DFT results

Within r²SCAN+rVV10, a NiSi2 (111)/Ti5Si3 (0001) junction is found to have a work of separation of 3.19 J/m², a shortest distance across of 2.47 Å and a contact potential of 1.61 eV.
Within r²SCAN+rVV10, an Au (100)/Sr2TiO4 (001) junction (remark: this method failed a lab check: work of separation) is found to have a work of separation of 0.827 J/m².
Within r²SCAN+rVV10 with HSE06 band edges, Pm-3m NiAl(110) on Pnma MoO3(100) (remark: this method failed a lab check: a barrier's change between two metals on one substrate) is found to have an electron barrier of 0.141 eV and a hole barrier of 3.06 eV.
Within a dielectric-dependent hybrid + spin-orbit coupling, the β-Al0.25In0.25Ga1.5O3–β-Al0.75In0.5Ga0.75O3 heterointerface, strained to β-Al0.25In0.25Ga1.5O3 (010) (remark: this method failed a lab check: barrier for holes) is found to have a hole barrier from the first layer into the second of 0.000103 eV.
tetragonal KNbF6 [P42/mcm] was studied in DFT (r2SCAN), where its magnetic moment equals 0.00 μB per atom.
Within HSE06 + spin-orbit coupling, the InAs1−xSbx (x = 0.625)–InxAl1−xSb (x = 0.5625) heterointerface, strained to InAs0.375Sb0.625 (001) (remark: a layer has next to no gap) is found to have an electron barrier from the first layer into the second of 0.875 eV, a hole barrier from the first layer into the second of 0.0377 eV, a theoretical first layer's gap of -0.0267 eV and a theoretical second layer's gap of 0.886 eV.
Within r²SCAN+rVV10, BL CdPSe3 is found to have a normal stiffness of 43.0 GPa/nm, a shear stiffness of 14.9 GPa/nm and a gap between the layers' outermost nuclei of 3.22 Å.
a Pd (100)/AlInN2 (010) [wurtzite (10-10)] junction was studied in r²SCAN+rVV10 (remark: this method failed a lab check: work of separation), where its work of separation equals 2.99 J/m².
Within r²SCAN+rVV10, an IrGe4 (0001)/NbTe2 (20-1) junction is found to have a work of separation of 0.966 J/m², a shortest distance across of 2.58 Å and a contact potential of -0.414 eV.
Fm-3m Ag(111) on I4/mmm Sr4As2O(001) was studied in r²SCAN+rVV10 (remark: this method failed a lab check: work of separation), where its work of separation equals 1.04 J/m².
Within a dielectric-dependent hybrid + spin-orbit coupling, β-Al0.75Ga1.25O3/β-AlGaO3 on β-Al0.75Ga1.25O3(010) (remark: this method failed a lab check: barrier for holes) is found to have a hole barrier from the first layer into the second of 0.0294 eV.
scheelite-structured HfGeO4 (001) with an Ag (001) overlayer was studied in r²SCAN+rVV10 with HSE06 band edges, where its electron barrier equals 1.40 eV.
a WSi2 (110) contact to monolayer WS2 was studied in r²SCAN+rVV10, where its unrelaxed work of separation equals 0.618 J/m², its spacing equals 2.86 Å, its work function of the contact equals 4.34 eV and its change of vacuum level on adding the sheet equals 0.0285 eV.
a film of Tm on InAlAs2 (110) was studied in DFT (r2SCAN), where its interface energy equals -2.91 J/m².
Within r²SCAN+rVV10, a Cu (100)/Cu3NbS4 (100) junction is found to have a shortest distance across of 2.21 Å and an interface dipole of -0.319 eV.
Within r²SCAN+rVV10, a hexagonal C (0001)/PdF4 (110) junction (remark: this method failed a lab check: work of separation) is found to have a work of separation of 0.558 J/m².